Q: What does transition-state theory on PBEsol with r2SCAN+rVV10's prefactor give for one Cu adatom on surface-alloyed Ru(0001) (top-layer atomic ratio Cu:Ru = 1:3) (remark: not checked against measurements; the added element's arrangement is assumed)?
A: The surface-diffusion hop rate per path, lowest-barrier direction, 25 °C is 2.7e+08 s⁻¹, the surface-diffusion hop rate per path, lowest-barrier direction, 100 °C is 1.6e+09 s⁻¹, the surface-diffusion hop rate per path, lowest-barrier direction, 250 °C is 1.2e+10 s⁻¹ and the surface-diffusion hop rate per path, lowest-barrier direction, 400 °C is 3.8e+10 s⁻¹.

Q: What does ωB97M-V/SMD//B3LYP-D4 give for the Si-O bond-breaking reaction in wet etching of borosilicate glass (modeled as a Si(OH)₃-OB(OH)₂ cluster) by aqueous HF₂⁻ (microsolvated by 3 extra waters, 1 mol/L etchant, associative route) (remark: this method missed its lab check)?
A: The Gibbs energy ΔG of the post-reactive complex relative to the reactants at infinite separation (25 °C) is -11.7 kJ mol⁻¹.

Q: What does hybrid DFT (HSE06) give for the point defect Mn(Zn) in ZnO (zinc(II) oxide) (minimum-energy configuration at every charge state) (remark: not checked against measurements)?
A: The min eig(Pij), elastic dipole tensor, q = +1, EF − E_VBM = 0 (positive for expansion) is -0.9 eV, the P2 (principal elastic dipole components ordered P1 ≤ P2 ≤ P3, positive = expansive), q = +1, EF = E_VBM is 2.3 eV and the highest principal component of the elastic dipole tensor, P_max (charge state +1, Fermi level at the valence band maximum, positive for expansion of the host) is 4.5 eV.

Task: estimate the CCSD(T)//ωB97X-D3(BJ) result for the gas-phase dissociative electron attachment e⁻ + SnH3 → SnH2 + H⁻ (remark: not checked against measurements).
Answer: thermochemical threshold at 0 K 1.29 eV

Q: What does CCSD(T)//ωB97X-D3(BJ) give for gaseous ReF6 (name: rhenium hexafluoride) (remark: not checked against measurements; a large triples correction)?
A: The ionisation energy (vertical) is 11.22 eV, the adiabatic ionization potential is 11.07 eV and the vertical electron detachment energy of the anion is 4.96 eV.

Q: What does scalar-relativistic ωB97M-V give for an isolated neutral Be–Xe atom pair (energies in the center-of-mass system, collision at zero impact parameter, lowest state found) (remark: not checked against measurements)?
A: The r_min at 1000 eV is 0.3821 Å and the r_min at 3000 eV is 0.2368 Å.

Q: What does RPBE ΔSCF on r2SCAN+rVV10 geometries give for a C atom (in C5O5W; bonded to O and W, and to 3 Mo of the surface; one of 3 alike) of the adsorbed product of the step W(CO)6 → W(CO)5* + CO* on clean Mo(110) surface (at a coverage of 0.89/nm²) (remark: its lab check passed, but had no case like this; the product may have lower forms)?
A: The BE(C 1s) relative to the Fermi edge with single-line experimental calibration is 284.61 eV.

Q: What does HSE06 on r2SCAN geometries give for a Zn atom (bonded to 4 O; to 5 O without the defect; 2.64 Å from the defect) at an O vacancy (charge +2; the missing O was bonded to 1 In, 1 Ga and 2 Zn; nearest metals Ga at 2.0 Å, Zn at 2.1 Å, Zn at 2.6 Å, In at 2.7 Å and Zn at 3.2 Å) in amorphous oxide with a metal composition of In:Ga:Zn = 1:1:4 (remark: such values missed their lab check; a learned potential made the glass; includes a lasting rearrangement of the glass)?
A: The ⁶⁷Zn quadrupole coupling C_Q (eQV_zz/h) is -18.3 MHz.

Q: What does PBEsol on HSE06 geometries give for a N(Si)-V(Si) pair in Si (silicon) (charge 0, spin 1/2, about Cs symmetry, nucleus: Si with 3 Si at 2.36 to 2.48 Å, 3.65 Å from the atom with the most spin, mean of 2 alike) (remark: the isotropic part lacks core polarization)?
A: The isotropic part of the ²⁹Si hyperfine tensor is -43.0 MHz and the ²⁹Si dipolar hyperfine coupling T (A∥ = a_iso + 2T) is -2.64 MHz.

Task: estimate the hybrid DFT (HSE06) result for polar orthorhombic (Pca21) HfO2 with N on 3.12% of the anion sites and F on 3.12% of the anion sites (no external stress, supercell composition Hf₃₂O₆₀N₂F₂) (remark: not checked against measurements).
Answer: mean electronic dielectric constant 4.44

Task: estimate the ωB97X-D3(BJ) result for gaseous B(SH)⁻ (doublet, anion of: (sulfanyl)boron).
Answer: harmonic wave number ν̃ of vibration 1 of 3 in order of increasing energy 602 cm⁻¹, harmonic wave number ν̃ of vibration 2 of 3 in order of increasing energy 750 cm⁻¹ and harmonic wave number ν̃ of vibration 3 of 3 in order of increasing energy 2192 cm⁻¹

Task: estimate the transition-state theory on RPBE result for a single Ni adatom on Co(0001) (remark: the same calculation in r2SCAN+rVV10 missed its lab check on barriers).
Answer: surface-diffusion hop rate per path, lowest-barrier direction, 25 °C 1e+10 s⁻¹, surface-diffusion hop rate per path, lowest-barrier direction, 100 °C 3.2e+10 s⁻¹ and surface-diffusion hop rate per path, lowest-barrier direction, 250 °C 1.1e+11 s⁻¹